Computed values

formula; symmetry; case; method; remark; theoretical bandgap [eV]; lab value
Y2MnS4; Fd-3m, #227; +2% uniaxial strain along [001]; DFT-PBEsol; -; 0.6; -
Rb2TeBr2Cl2I2; C2/m; -; evGW0@r²SCAN; -; 3.6; -
Y2S3; Fddd, #70; +2% biaxial strain in the (001) plane; r²SCAN-L; -; 2.1; unstrained Y2S3 (monoclinic, P21/m): band gap = 2.58 eV
Co5Pb; Cmmm, #65; no spin; DFT-PBEsol; -; 0.0; -
W4AgRhAl6; P-3m1, #164; -; DFT-r2SCAN; -; 0.0; -
Nd3GeN; Pm-3m, #221; -; DFT-PBEsol; -; 0.0; -
Co2Ag2Rh3; Cm, #8; -; DFT-HSE06; doubtful: the cell isn't fully relaxed; 0.0; -
CdHg2ZnTe4; I-4, #82; -; WC; doubtful: the gap is so narrow that the bands may be crossed or inverted; 0.1; -
La3InO; Pm-3m, #221; on the lattice of Gd3InO; DFT-HSE06; -; 0.0; unstrained La3InO (perovskite, Pm-3m): band gap = 0 eV (a metal, no gap)
BaYNaSe3; Cmcm, #63; on the lattice of BaYAgSe3; DFT-HSE06; -; 2.4; -
RhPtCu2Al2; Fmm2, #42; -; HSEsol+SOC; -; 0.0; -
InSeBr; P63mc, #186; -; r²SCAN+D3(BJ); -; 2.1; -
SnBiS; C2/m, #12; at 6 GPa; rev-vdW-DF2; -; 0.0; -
Ir3Co; I4/mmm, #139; -1% uniaxial strain along [001]; DFT-HSE06; -; 0.0; -
YGaCl6; Fm-3m, #225; -; revPBE0; -; 4.4; -
TeSeO4; Pmmn, #59; -; B1WC; -; 3.3; -